Calculated properties

When CaTaN$_{2}$ (space group R$\bar{3}$m, no. 166) is calculated with a learned potential, Reuss's bound at 300 K, on a structure that the potential relaxed and DFT didn't, the K$_{R}$ (300 K, MLIP) is 204.6 GPa.

We ran PET-OMAD, Reuss's bound at 300 K (on a structure that the potential relaxed and DFT didn't) on Zr$_{2}$BN (space group Cmcm, no. 63) and found that its K$_{R}$ (300 K, MLIP) is 183 GPa.

We ran PET-OMAD, Reuss's bound at 300 K (on a structure that the potential relaxed and DFT didn't) on MgAlHf2N4 (space group I-4m2) and found that its K$_{R}$ (300 K, MLIP) is 242 GPa.

We ran a learned potential, Reuss's bound at 300 K, on a structure that the potential relaxed and DFT didn't on Ni$_{4}$BeB$_{4}$ (space group P$\bar{4}$m2, no. 115) and found that its K$_{R}$ (300 K, MLIP) is 216.3 GPa.

We ran PET-OMAD, Reuss's bound at 300 K (on a structure that the potential relaxed and DFT didn't) on HfTi$_{2}$B$_{4}$ (space group Immm, no. 71) and found that its K$_{R}$ (300 K, MLIP) is 196 GPa.

We ran PET-OMAD, Reuss's bound at 300 K (on a structure that the potential relaxed and DFT didn't) on ordered Hf$_{0.5}$Ti$_{0.5}$C (space group R$\bar{3}$m, no. 166) and found that its K$_{R}$ (300 K, MLIP) is 230 GPa.

We ran a learned potential, Reuss's bound at 300 K, on a structure that the potential relaxed and DFT didn't on Fe$_{3}$Ni$_{2}$B$_{4}$ (space group Immm, no. 71) and found that its K$_{R}$ (300 K, MLIP) is 194.2 GPa.

When CsKTl$_{2}$Pb$_{2}$ (space group P4mm, no. 99) is calculated with a learned potential, Reuss's bound at 300 K, on a structure that the potential relaxed and DFT didn't, the K$_{R}$ (300 K, MLIP) is 14.6 GPa.

When BaLa$_{2}$PtO$_{5}$ (space group P4/mbm, no. 127) is calculated with a learned potential, Reuss's bound at 300 K, on a structure that the potential relaxed and DFT didn't, the K$_{R}$ (300 K, MLIP) is 124.4 GPa.

We ran a learned potential, Reuss's bound at 300 K, on a structure that the potential relaxed and DFT didn't on Zr$_{3}$Nb$_{2}$Ga$_{3}$B (space group P6$_{3}$/mcm, no. 193) and found that its K$_{R}$ (300 K, MLIP) is 140.8 GPa.

When ErGeNbO$_{6}$ (space group P312, no. 149) is calculated with PET-OMat, Reuss's bound at 300 K, on a structure that the potential relaxed and DFT didn't, the K$_{R}$ (300 K, MLIP) is 144.7 GPa.

When CeCr$_{2}$B$_{6}$ (space group Immm, no. 71) is calculated with a learned potential, Reuss's bound at 300 K, on a structure that the potential relaxed and DFT didn't, the K$_{R}$ (300 K, MLIP) is 221.4 GPa.